First-principles data

HSE06 ΔSCF on r²SCAN+rVV10 geometries gives a C atom (in C9H23HfN3; bonded to 3 H and N; C-N 1.45 Å; one of 2 alike) of the adsorbed product of the step O-Hf(NEtMe)3* + H → O-Hf(NEtMe)2(NMeCHMe)* + H2 (earlier: Hf(NEtMe)4 binds at O-H and loses NEtMe as HNEtMe) on α-cristobalite SiO$_2$(101) surface with 4.9 single silanol groups per nm² (coverage 0.61 per nm²) (remark: not checked against measurements; the product may have lower forms) a XPS chemical shift of C 1s referenced to C bonded to 3 H and one N in TEMAHf vapor of -0.15 eV.
PBEsol ΔSCF on r²SCAN+rVV10 geometries predicts that a C atom (in C5H3F6O2; bonded to 3 F and C; one of 2 alike) of reacted hexafluoroacetylacetone (enol) (turned into C5H3F6O2 (with H from the slab, on Si)) on fully H-covered Si(111) (one terminal H per top Si) (coverage 0.87 per nm²) (remark: not checked against measurements; other products may be lower; less sure, as electrons probably drifted into a level that the hole pulls down) has a C 1s XPS chemical shift vs. gas-phase Hhfac (reference C bound to 3 F and C, heavy-neighbor distances 1.34, 1.34, 1.34 and 1.52 Å) of -2.06 eV.